crystal & symmetry & case & functional & remark & result \\
\hline
monoclinic ZrO$_2$ & P2$_1$/c & titanium interstitial, in the lowest form on its migration path & DFT (r2SCAN) & not checked against measurements & relaxation volume (charge +2, Fermi level at the valence band top) 5.4 Å³; relaxation volume (charge +2, Fermi level at the conduction band bottom) 5.6 Å³ \\
C15 ZrMo$_2$ & Fd$\bar{3}$m & - & TASK & not checked against measurements & Fermi surface area summed over both spins 25.4 Å⁻²; mean Fermi velocity 6.78 ×10⁵ m/s; density of states at the Fermi level 0.469 states/(eV atom) \\
a-In-Ga-Zn-O (In:Ga:Zn = 3:1:1) containing an H_i defect & - & charge -1, with H bonded to In at 1.82 Å, In at 2.17 Å, and 2.62 Å from the nearest O & DFT (r2SCAN) & a learned potential made the glass; this method's wavenumbers just missed their lab check & highest harmonic wavenumber of H 1486 cm-1; Bader charge of H -0.45 e \\
InGaZnO$_4$ (amorphous) & - & H atom (neighbours Zn at 1.68 Å (which has 3 O), Ga at 1.71 Å (4 O); nearest O at 2.50 and 2.58 Å) at interstitial H (charge -1; as H on metal; nearest metals Zn at 1.7 Å, Ga at 1.7 Å, Zn at 2.7 Å, Ga at 3.2 Å and Ga at 3.2 Å) & DFT (r2SCAN) & such values missed their lab check, which had only other elements; a learned potential made the glass; usually not the lowest form at this charge & quadrupole coupling C_Q of ²H 0.083 MHz; field-gradient asymmetry η 0.15 \\
amorphous indium gallium zinc oxide with an atomic ratio of In:Ga:Zn = 1:1:2 & - & Ga atom (bonded to 4 O at 1.82 to 1.88 Å), defect-free, quenched sample 3 & DFT (r2SCAN) & such values missed their lab check; a learned potential made the glass & quadrupole coupling C_Q of ⁷¹Ga -8.8 MHz; field-gradient asymmetry η 0.46 \\
a free-standing (100) film of 6 cation layers cut from polar orthorhombic (Pca21) HfO2 & - & polar axis c, with 2 × (O added as a peroxide) on each face per 25 Å² cell & r2SCAN+rVV10 & not checked against measurements; the k-mesh can miss a band edge & electron affinity (from the bulk band edge, mean of both faces) 4.14 eV \\
beta-Si3N4 & P63/m & Ta on Si's site, charge 0, spin 1/2, about Cs symmetry, nucleus: Si with 4 N at 1.70 to 1.73 Å, 3.2 Å from the atom with the most spin & hybrid DFT (HSE06) & the isotropic part lacks core polarization & principal ²⁹Si hyperfine value (smallest in size) -27.2 MHz; principal ²⁹Si hyperfine value (middle in size) -27.4 MHz; principal ²⁹Si hyperfine value (largest in size) -33.3 MHz \\
surface reaction HF(ads) → F(ads) + H(ads) on hexagonal MoSi$_2$(10$\bar{1}$1) with Si termination & - & - & harmonic transition-state theory on optB88-vdW//rev-vdW-DF2 & the same calculation in rev-vdW-DF2 missed its lab check on barriers & log10 of the forward rate constant in s⁻¹ (200 °C) 8.2; log10 of the forward rate constant in s⁻¹ (300 °C) 8.7; log10 of the forward rate constant in s⁻¹ (400 °C) 9.1; log10 of the backward rate constant in s⁻¹ (300 °C, per site at unit coverages) -3.1; log10 of the reaction probability per collision from the gas (300 °C) -3.0 \\
CH$_2$CCH$_2$ on the (111) surface of iridium & - & - & rev-vdW-DF2 & - & shortest bond from adsorbate C to surface Ir 2.04 Å; C-H bond length within the adsorbate 1.10 Å; longest C-C bond length within the adsorbate 1.46 Å \\
4H-SiC & - & cobalt substitutional on silicon, on the hexagonal site of Si, net spin 3 μB at charge 0 and 4 μB at charge -1, in a metastable form at charge 0 & HISS & the spin is unsure; such values missed their lab check & relaxation energy (charge 0, from the geometry of charge -1) 0.30 eV; Huang Rhys factor (charge 0, from the geometry of charge -1) 4.5; effective phonon energy (charge 0, along the 0/-1 configuration coordinate) 57 meV; relaxation energy (charge -1, from the geometry of charge 0) 0.32 eV; Huang Rhys factor (charge -1, from the geometry of charge 0) 4.6; effective phonon energy (charge -1, along the 0/-1 configuration coordinate) 61 meV \\
gas-phase DI channel e⁻ + GaHFCl → 2e⁻ + GaFCl⁺ + H & - & - & PBE0-D3(BJ)//ωB97X-D3(BJ) & not checked against measurements & thermochemical threshold energy at 0 K 11.86 eV \\
Si(111), with one H on each top Si atom & - & etch step (*Si)3Si• + CH3F(g) → (*Si)3SiF + CH3(g) (the dangling bond taking F from CH3F), 1.15 nm² cell & transition-state theory on rev-vdW-DF2//r2SCAN+rVV10 & r2SCAN+rVV10 missed its lab check on barriers; semilocal DFT tends to lower or remove radicals' barriers & log10 of the rate of crossing the barrier in s⁻¹ (from the gas at 1 Torr, per free site, 25 °C) -3.1; log10 of the rate of crossing the barrier in s⁻¹ (from the gas at 1 Torr, per free site, 250 °C) 0.2; log10 of the rate of crossing the barrier in s⁻¹ (from the gas at 1 Torr, per free site, 600 °C) 2.2; log10 of the rate constant of crossing the barrier in s⁻¹ (from the adsorbed state, 25 °C) 4.0 \\
gas-phase reaction TiEt4 → TiEt3 + Et & - & - & a collision-limit estimate on ωB97M-V//PBE0-D3(BJ) & not checked against measurements & log10 of an upper bound on the high-pressure rate constant in s⁻¹ (200 °C) -7.6; log10 of an upper bound on the high-pressure rate constant in s⁻¹ (300 °C) -2.9; log10 of an upper bound on the high-pressure rate constant in s⁻¹ (400 °C) 0.4 \\
[Mo(H$_2$PO$_4$)(H$_2$O)$_5$]2+ in water & - & octahedral, quartet, ligand bound by 1 phosphoryl O, protonated at phosphoryl O ×2; ligand, in any protonation state: phosphate & ωB97M-V/SMD//B3LYP-D4 with no outer waters & - & intrinsic atomic orbital charge on Mo 1.56 e; intrinsic atomic orbital charge on the H2PO4 ligand -0.57 e; mean intrinsic atomic orbital charge per water ligand 0.20 e; intrinsic atomic orbital charge on the most positive H 0.451 e; spin population on Mo 2.87 \\
scission of surface-bound CHCC into surface-bound CH and C2 on the Al/Rh termination of RhAl(110) & - & - & RPBE//rev-vdW-DF2 & not checked against measurements & reaction energy (each species adsorbed separately) 0.30 eV \\
an adlayer of atomic O on Ni/Si-terminated NiSi(010) (axes b < a < c) & - & 1.16 nm² cell & r2SCAN+rVV10//rev-vdW-DF2 & not checked against measurements; the surface itself rearranges; may be too high, as it was run without spin & mean formation energy per adsorbate (6.9 per nm², against O2(g)) -3.76 eV; mean formation energy per adsorbate (10.4 per nm², against O2(g)) -3.75 eV; mean formation energy per adsorbate (11.3 per nm², against O2(g)) -3.69 eV; mean formation energy per adsorbate (12.1 per nm², against O2(g)) -3.65 eV; mean formation energy per adsorbate (13.9 per nm², against O2(g)) -3.58 eV \\